DFT results

## cubic Y₂O₃, Zr-on-Y substitution, charge state -1, at the Y site coordinated by 6 O at 2.25–2.33 Å
DFT-r2SCAN results
remark: such values missed their lab check, which had only other elements
initial-state Y 3d core-level shift ΔEB with respect to the perfect crystal for the atom at 4.4 Å from the defect centre: -0.32 eV